DFT results

Within ωB97M-V/SMD//B3LYP-D4, the first transition state in the aqueous cleavage of the Si-Si bond of SiH(SiH3)(OH)-SiH3 (a cluster model of silicon) by water (helped by NH3) (3 further explicit waters, etchant at 1 mol/L, associative path; at this point: Si-O forms and H transfer) is found to have a Si-Si Wiberg bond order (bond to the leaving group) of 0.97, an intrinsic atomic orbital charge on the central Si of 0.67 e, an intrinsic atomic orbital charge on the leaving Si of 0.37 e and a Si-O Wiberg bond order (forming bond) of 0.20. the first transition state in the aqueous oxidation of the Si-Si bond of Si(OH)3-Si(GeH3)3 (a cluster model of SiGe) by H2O2 (3 further explicit waters, etchant at 1 mol/L, multistep oxidation; at this point: Si-O forms and H transfer) was studied in ωB97M-V/SMD//B3LYP-D4, where its Si-Si Wiberg bond order (bond to the leaving group) equals 0.83, its intrinsic atomic orbital charge on the central Si equals 1.55 e, its intrinsic atomic orbital charge on the leaving Si equals -0.14 e and its Si-O Wiberg bond order (forming bond) equals 0.35. Within ωB97M-V/SMD//B3LYP-D4, the second intermediate in the aqueous cleavage of the Si-Si bond of SiF3-SiH2CH3 (a cluster model of carbon-doped silicon) by water (3 further explicit waters, in pure water, associative path; at this point: adduct) is found to have a Si-Si Wiberg bond order (bond to the leaving group) of 0.86, an intrinsic atomic orbital charge on the central Si of 1.62 e and an intrinsic atomic orbital charge on the leaving Si of 0.51 e. Within ωB97M-V/SMD//B3LYP-D4, the first transition state in the aqueous oxidation of the Si-Si bond of SiF2-Si on an edge of a ten-atom cage cut from silicon and capped with H, as on a (100) face (a cluster model of silicon) by peracetic acid with HF (3 further explicit waters, etchant at 1 mol/L, its parts already together, multistep oxidation; at this point: Si-O forms and H transfer) is found to have a Si-Si Wiberg bond order (bond to the leaving group) of 0.90, an intrinsic atomic orbital charge on the central Si of 1.19 e, an intrinsic atomic orbital charge on the leaving Si of -0.03 e and a Si-O Wiberg bond order (forming bond) of 0.28. Within ωB97M-V/SMD//B3LYP-D4, the second intermediate in the aqueous oxidation of the Si-Si bond of SiHF-Si on an edge of a ten-atom cage cut from silicon and capped with H, as on a (100) face (a cluster model of silicon) by H2O2 with F⁻ (3 further explicit waters, etchant at 1 mol/L, its parts already together, multistep oxidation; at this point: adduct) is found to have a Si-Si Wiberg bond order (bond to the leaving group) of 0.92, an intrinsic atomic orbital charge on the central Si of 0.77 e, an intrinsic atomic orbital charge on the leaving Si of -0.01 e and a Si-O Wiberg bond order (new bond) of 0.40. aqueous Si(OH)3-Si(SiH3)(GeH3)2 (before any attack on the bond shown by the dash) was studied in ωB97M-V/SMD//B3LYP-D4, where its Si-Si Wiberg bond order (bond to the leaving group) equals 0.88, its intrinsic atomic orbital charge on the central Si equals 1.59 e, its intrinsic atomic orbital charge on the leaving Si equals -0.20 e, its HOMO energy equals -9.524 eV and its LUMO energy (may be a diffuse state) equals 0.748 eV. Within ωB97M-V/SMD//B3LYP-D4, the second transition state in the aqueous oxidation of the Si-Si bond of SiH-Si at a corner of a ten-atom cage cut from silicon and capped with H, as on a (111) face (a cluster model of silicon) by ClO⁻ (3 further explicit waters, etchant at 1 mol/L, multistep oxidation; at this point: Si-O forms, Si-Si breaks and O-Cl breaks) is found to have a Si-Si Wiberg bond order (bond to the leaving group) of 0.77, an intrinsic atomic orbital charge on the central Si of 0.00 e, an intrinsic atomic orbital charge on the leaving Si of 0.57 e and a Si-O Wiberg bond order (forming bond) of 0.12. Within ωB97M-V/SMD//B3LYP-D4, the earliest first-order saddle point in the aqueous HF cleavage of the Si-Si linkage of Si(OH)3-SiH(SiH3)2, a cluster representing silicon (3 further explicit waters, etchant at 1 mol/L, associative path; at this point: Si-F forms) is found to have a Si-Si Wiberg bond order (bond to the leaving group) of 0.87, an intrinsic atomic orbital charge on the central Si of 1.58 e, an intrinsic atomic orbital charge on the leaving Si of -0.08 e and a Si-F Wiberg bond order (forming bond) of 0.20. Within ωB97M-V/SMD//B3LYP-D4, the first intermediate formed when OH⁻ cleaves the Si-Si bond of Si(SiH3)(OH)2-SiH3 (a cluster model of silicon) in aqueous solution (6 further explicit waters, etchant at 1 mol/L, associative path; at this point: adduct) is found to have a Si-Si Wiberg bond order (bond to the leaving group) of 0.85, an intrinsic atomic orbital charge on the central Si of 1.22 e and an intrinsic atomic orbital charge on the leaving Si of 0.24 e. Within ωB97M-V/SMD//B3LYP-D4, the first intermediate in the aqueous cleavage of the Si-Si bond of Si(SiH3)2F-SiH3 (a cluster model of silicon) by NH2O⁻ (3 further explicit waters, etchant at 1 mol/L, associative path; at this point: adduct) is found to have a Si-Si Wiberg bond order (bond to the leaving group) of 0.97, an intrinsic atomic orbital charge on the central Si of 0.53 e, an intrinsic atomic orbital charge on the leaving Si of 0.40 e and a Si-O Wiberg bond order (new bond) of 0.62. the first intermediate in the aqueous cleavage of the Si-Si bond of Si(OH)3-SiF3 (a cluster model of silicon) by HF (3 further explicit waters, etchant at 1 mol/L, associative path; at this point: adduct) was studied in ωB97M-V/SMD//B3LYP-D4, where its Si-Si Wiberg bond order (bond to the leaving group) equals 0.71, its intrinsic atomic orbital charge on the central Si equals 1.61 e, its intrinsic atomic orbital charge on the leaving Si equals 1.45 e and its Si-F Wiberg bond order (new bond) equals 0.50. the intermediate in the aqueous oxidation of the Si-Si bond of Si(OH)3-Si(SiH3)2GeH3 (a cluster model of SiGe) by H2O2 (3 further explicit waters, etchant at 1 mol/L, multistep oxidation; at this point: adduct) was studied in ωB97M-V/SMD//B3LYP-D4, where its Si-Si Wiberg bond order (bond to the leaving group) equals 0.80, its intrinsic atomic orbital charge on the central Si equals 1.56 e and its intrinsic atomic orbital charge on the leaving Si equals -0.22 e. Within ωB97M-V/SMD//B3LYP-D4, the first transition state in the aqueous cleavage of the Si-Si bond of SiH3-SiH3 (a cluster model of silicon) by OH⁻ (1 further explicit water, etchant at 1 mol/L, associative path; at this point: Si-O forms) is found to have a Si-Si Wiberg bond order (bond to the leaving group) of 1.01, an intrinsic atomic orbital charge on the central Si of 0.43 e, an intrinsic atomic orbital charge on the leaving Si of 0.39 e and a Si-O Wiberg bond order (forming bond) of 0.11. the intermediate in the aqueous oxidation of the Si-Si bond of SiH3-SiH3 (a cluster model of silicon) by H2O2 (6 further explicit waters, etchant at 1 mol/L, multistep oxidation; at this point: adduct) was studied in ωB97M-V/SMD//B3LYP-D4, where its Si-Si Wiberg bond order (bond to the leaving group) equals 0.95, its intrinsic atomic orbital charge on the central Si equals 0.50 e, its intrinsic atomic orbital charge on the leaving Si equals 0.33 e and its Si-O Wiberg bond order (new bond) equals 0.28. Within ωB97M-V/SMD//B3LYP-D4, the first intermediate in the aqueous cleavage of the Si-Si bond of SiF3-SiF3 (a cluster model of silicon) by HF (3 further explicit waters, etchant at 1 mol/L, associative path; at this point: adduct) is found to have a Si-Si Wiberg bond order (bond to the leaving group) of 0.81, an intrinsic atomic orbital charge on the central Si of 1.66 e and an intrinsic atomic orbital charge on the leaving Si of 1.55 e. Within ωB97M-V/SMD//B3LYP-D4, the first intermediate in the aqueous cleavage of the Si-Si bond of Si(OH)3-SiH(SiH3)2 (a cluster model of silicon) by OH⁻ (3 further explicit waters, etchant at 1 mol/L, associative path; at this point: adduct) is found to have a Si-Si Wiberg bond order (bond to the leaving group) of 0.80, an intrinsic atomic orbital charge on the central Si of 1.58 e and an intrinsic atomic orbital charge on the leaving Si of -0.13 e. Within ωB97M-V/SMD//B3LYP-D4, the third transition state in the aqueous cleavage of the Si-Si bond of SiF3-Si(SiH3)(GeH3)2 (a cluster model of SiGe) by F⁻ (3 further explicit waters, etchant at 1 mol/L, associative path; at this point: Si-Si breaks and H transfer) is found to have a Si-Si Wiberg bond order (bond to the leaving group) of 0.08, an intrinsic atomic orbital charge on the central Si of 2.05 e and an intrinsic atomic orbital charge on the leaving Si of -0.43 e.